Computed values

A surface Zr atom (bonded to 6 O, and to S of the adsorbate; 1.3 Å below the adsorbate-free surface's top heavy atom) beside reacted H2S (split into SH (on Zr) and H (on O)) on pristine (-111) facet of m-ZrO2 (surface coverage 0.75 nm⁻²) was studied in HSE06 ΔSCF on r²SCAN+rVV10 geometries (remark: its lab check passed, but had no case like this; other products may be lower; less sure for a transition metal in a compound), where its ΔE_B(Zr 3d5/2) relative to the substrate line equals -0.19 eV.